r2SCAN gives the (100) TiW3N4 surface (Pm-3m) (remark: perhaps lowered by a distortion) a surface energy σ of 0.39 J m-2.
r2SCAN+rVV10 with HSE06 band edges predicts that ZnTe(110) deposited on BeO2H2(001) has an Ev(ZnTe) - Ev(BeO2H2) of 4.22 eV and an Ec(ZnTe) - Ec(BeO2H2) of -1.35 eV.
r2SCAN+rVV10 with HSE06 band edges gives Mo(111)/1L SnS2 (remark: the sheet didn't stay whole; this method failed a lab check: a barrier's change between two contacts, against spectra) a Schottky barrier Φn of 0.922 eV and a Schottky barrier Φp of 1.54 eV.
r2SCAN+rVV10 with HSE06 band edges gives SrHBr(001) deposited on PbS(100) an Ev(SrHBr) - Ev(PbS) of -2.52 eV and an Ec(SrHBr) - Ec(PbS) of 1.81 eV.
r2SCAN+rVV10 predicts that F-43m ScPdSb(100) on P4/nmm NdOBr(001) has a W_sep of 0.355 J m-2, a minimum distance across the interface d_min of 2.76 Å and an interfacial dipole energy of 0.497 eV.
r2SCAN+rVV10 with HSE06 band edges predicts that Cu15Si4(110) on a PrAlO3(10-14) substrate (remark: this method failed a lab check: a barrier's change between two metals on one substrate; 4f levels left out) has a Schottky barrier Φn of 1.53 eV and a Schottky barrier Φp of 3.91 eV.
r2SCAN+rVV10 gives Fm-3m CaF2(110) on Pnma GdGaO3(100), fit 2 a W_sep of 1.30 J m-2, a minimum distance across the interface d_min of 2.21 Å and an interfacial dipole energy of -0.706 eV.
r2SCAN+rVV10 predicts that YGe3(010) on a GaAs(100) substrate, fit 2 (remark: this method failed a lab check: work of separation) has a W_sep of 1.95 J m-2.
HSE06 with r2SCAN's spin-orbit shift predicts that a bilayer with InOBr on top of PtTeSe has a calculated band gap Eg of PtTeSe of 1.13 eV and a calculated band gap Eg of InOBr of 3.65 eV.
r2SCAN+rVV10 gives P4/nmm CuMnAs(110) on P-3m1 CaO2H2(0001) (remark: this method failed a lab check: work of separation) a W_sep of 0.461 J m-2.
r2SCAN+rVV10 gives La2Hf2O7(110) on a Cu2GeSe3(010) substrate a W_sep of 0.840 J m-2, a minimum distance across the interface d_min of 1.79 Å and an interfacial dipole energy of -1.08 eV.
r2SCAN+rVV10 gives Bi2SiO5(110) on a CuGaSe2(110) substrate a W_sep of 0.871 J m-2, a minimum distance across the interface d_min of 1.88 Å and an interfacial dipole energy of -2.45 eV.
r2SCAN+rVV10 predicts that Au(110) on a LaOS(111) substrate, fit 2 (remark: this method failed a lab check: work of separation) has a W_sep of 1.04 J m-2.
r2SCAN+rVV10 with HSE06 band edges predicts that InGaN2(100) [wurtzite (11-20)] deposited on BaWO4(001) has an Ev(InGaN2) - Ev(BaWO4) of 2.49 eV and an Ec(InGaN2) - Ec(BaWO4) of -2.13 eV.
r2SCAN+rVV10 with HSE06 band edges predicts that Sr3V2O8(01-12) deposited on PrN(100) (remark: 4f levels left out) has an Ev(Sr3V2O8) - Ev(PrN) of -4.11 eV and an Ec(Sr3V2O8) - Ec(PrN) of 0.708 eV.
r2SCAN+rVV10 gives I41md NbP(101) on Pnma ZrPtGe(001) a W_sep of 3.20 J m-2, a minimum distance across the interface d_min of 2.33 Å and a junction contact potential of -0.00330 eV.